amorphous InGaZnO4 of low density (5.24 g/cm³), O atom (bonded to 3 Ga; 3.65 Å from the defect) at interstitial H (charge +1; as a hydroxyl; nearest metals Zn at 2.4 Å, In at 2.6 Å, In at 2.9 Å, In at 3.1 Å and Ga at 3.2 Å) by r²SCAN (remark: not checked against measurements; a learned potential made the glass; without the cell's charged background, about 0.2 eV higher per unit of positive charge; with the core hole its sign may differ) -> initial-state O 1s binding-energy shift (relative to its element's mean in the defect-free film) 0.71 eV, initial-state O 1s binding-energy shift (relative to the same atom without the defect) 0.07 eV